We ran BEEF-vdW on hexagonal Sc$_{3}$Ni$_{2}$In$_{4}$ (space group P$\bar{6}$) and found that its enthalpy of formation is -0.4 eV/atom.

When hexagonal Sc$_{6}$IrTe$_{2}$ (space group P$\bar{6}$2m) is calculated with r2SCAN meta-GGA, the enthalpy of formation is -0.9 eV/atom.